First-principles data

1. HgCd3P2I2 (P21): the learned potential PET-MAD, at its own relaxed structure and not DFT's MLIP-relaxed volume 33.33 Å³/atom, ML-potential energy of formation for structures optimised with the same potential -0.359 eV per atom, MLIP energy above competing phases (MLIP-relaxed structures) 18 meV atom⁻¹
2. CaPdSn (F-43m): the learned potential PET-MAD, at its own relaxed structure and not DFT's MLIP-relaxed volume 25.03 Å³/atom, ML-potential energy of formation for structures optimised with the same potential -0.683 eV per atom, MLIP energy above competing phases (MLIP-relaxed structures) 160 meV atom⁻¹
3. Li3RhB2C2 (R-3m): the learned potential PET-MAD, at its own relaxed structure and not DFT's MLIP-relaxed volume 8.88 Å³/atom, ML-potential energy of formation for structures optimised with the same potential -0.389 eV per atom, MLIP energy above competing phases (MLIP-relaxed structures) 21 meV atom⁻¹
4. ReGe (P213): the learned potential PET-MAD, at its own relaxed structure and not DFT's MLIP-relaxed volume 14.84 Å³/atom, ML-potential energy of formation for structures optimised with the same potential 0.161 eV per atom, MLIP energy above competing phases (MLIP-relaxed structures) 161 meV atom⁻¹
5. SrMgGaN (Cmcm): the learned potential PET-MAD, at its own relaxed structure and not DFT's MLIP-relaxed volume 19.92 Å³/atom, ML-potential energy of formation for structures optimised with the same potential -0.703 eV per atom, MLIP energy above competing phases (MLIP-relaxed structures) 80 meV atom⁻¹
6. PdBe3 (Pm-3n): the learned potential PET-MAD, at its own relaxed structure and not DFT's MLIP-relaxed volume 9.95 Å³/atom, ML-potential energy of formation for structures optimised with the same potential -0.219 eV per atom, MLIP energy above competing phases (MLIP-relaxed structures) 178 meV atom⁻¹
7. Cs3VPt4 (I-43m): the learned potential PET-OMATPES, at its own relaxed structure and not DFT's MLIP-relaxed volume 37.15 Å³/atom, ML-potential energy of formation for structures optimised with the same potential 0.228 eV per atom, MLIP energy above competing phases (MLIP-relaxed structures) 560 meV atom⁻¹
8. PaPb (Fm-3m): the learned potential PET-MAD, at its own relaxed structure and not DFT's MLIP-relaxed volume 30.11 Å³/atom, ML-potential energy of formation for structures optimised with the same potential 0.076 eV per atom, MLIP energy above competing phases (MLIP-relaxed structures) 301 meV atom⁻¹
9. Nb2VB4C (R-3m): the learned potential PET-OMATPES, at its own relaxed structure and not DFT's MLIP-relaxed volume 9.27 Å³/atom, ML-potential energy of formation for structures optimised with the same potential -0.684 eV per atom, MLIP energy above competing phases (MLIP-relaxed structures) 33 meV atom⁻¹
10. RbCd6 (P-31m): the learned potential PET-MAD, at its own relaxed structure and not DFT's MLIP-relaxed volume 30.28 Å³/atom, ML-potential energy of formation for structures optimised with the same potential -0.031 eV per atom, MLIP energy above competing phases (MLIP-relaxed structures) 74 meV atom⁻¹
11. K2Mo5ReS6 (Pm): the learned potential PET-MAD, at its own relaxed structure and not DFT's MLIP-relaxed volume 21.64 Å³/atom, ML-potential energy of formation for structures optimised with the same potential -0.900 eV per atom, MLIP energy above competing phases (MLIP-relaxed structures) 17 meV atom⁻¹
12. Cu2AuSn2 (I4/mmm): the learned potential PET-MAD, at its own relaxed structure and not DFT's MLIP-relaxed volume 18.65 Å³/atom, ML-potential energy of formation for structures optimised with the same potential 0.165 eV per atom, MLIP energy above competing phases (MLIP-relaxed structures) 220 meV atom⁻¹